First-principles data

Task: estimate the DFT (r2SCAN) result for a dilute Mg impurity in Pt₂Ca (P6₃/mmc) (remark: it replaces Pt).
Answer: enthalpy of dissolution per solute atom at saturation 0.19 eV and solute misfit volume 2.7 Å³ per solute atom

Q: What does DFT (r2SCAN) give for GeNb₂O₆ (Cc)?
A: The NN Nb–O separation is 1.81 angstrom and the NN Ge–O separation is 1.90 angstrom.

Q: What does DFT (r2SCAN) give for the (111) surface of NaIO2F2 (Cmcm) (ending in half a plane of NaF2 over O)?
A: The shift of the outer Na atoms toward the vacuum, relative to the slab midplane is -0.70 angstrom.

Task: estimate the hybrid DFT (HSE06) result for the (102) surface of Zn₂Fe(PO₄)₂·4H₂O (P2₁/c) (terminated by O over H, from the bulk band edges).
Answer: valence band maximum below the vacuum level 6.23 eV

Q: What does DFT (r2SCAN) give for a random mixed crystal of V₃Ge₀.₇₅As₀.₂₅ (Pm3̄n)?
A: The energy of mixing is -1.1 meV/atom, the interaction parameter Ω is -0.023 eV per shared site, the spin magnetisation per atom is 0.00 μ_B/atom, the ρ_calc is 7.10 g cm⁻³ and the departure of the cell volume from Vegard's law (positive if larger) is 0.1 %.

Q: What does r²SCAN with HSE06 band edges give for a sulfur dopant on an oxygen site in β-tellurium trioxide (remark: further charges may be stable)?
A: The number of unpaired spins in charge state +4 is 0.00, the number of unpaired spins in charge state +3 is 1, the number of unpaired spins in charge state +2 is 0.00 and the number of unpaired spins in charge state 0 is 0.00.

Task: estimate the DFT (r2SCAN) result for a complex of the fluorine interstitial and a carbon dopant on a silicon site in alpha-quartz silicon dioxide (remark: some electrons of C_Si–F_i(-3) may be the host's own; C_Si–F_i(-3) may not be converged; C_Si–F_i can rearrange into a lower defect).
Answer: (2-/3-) charge transition level above the VBM 6.59 eV

Q: What does DFT (r2SCAN) give for a neutral Lu vacancy in Lu2Cu2O5 (Pna21) (site 4a at 0.21 0.22 0.33, Lu-rich)?
A: The E_f (unrelaxed) is 13.43 eV and the change in net magnetic moment is 1 μ_B.

Task: estimate the DFT (r2SCAN) result for a random alloy of Ge0.889Sn0.111 (Fd-3m).
Answer: average Ge–Ge nearest-neighbor distance 2.47 angstrom, mean separation between nearest-neighbor germanium and tin atoms 2.61 angstrom and average Sn–Sn nearest-neighbor distance 2.75 angstrom

Task: estimate the DFT (r2SCAN) result for the (001) surface of V₅SiC₂ (I4/mcm) (terminated by half a layer of Si over 2 V).
Answer: γ_surf 3.03 J m-2

Q: What does r²SCAN+rVV10 with HSE06 band edges give for a selenium-on-indium antisite defect in In₂BaSe₄ (Fddd) (32h position, fractional coordinates 0.09, 0.3, 0.25) (remark: further charges may be stable)?
A: The (0/-) charge transition level above the VBM is 1.21 eV, the (0/-) charge transition level below the CBM is 1.46 eV, the (-/3-) charge transition level above the VBM is 2.27 eV and the (-/3-) charge transition level below the CBM is 0.40 eV.

Task: estimate the DFT (r2SCAN) result for the (001) surface of D022 VAl3 (I4/mmm) (ending in VAl over 2 Al and, on the other side, ending in 2 Al over VAl).
Answer: average surface energy of the two slab faces 2.23 J m-2 and average isotropic surface stress (positive = tensile) 1.5 N/m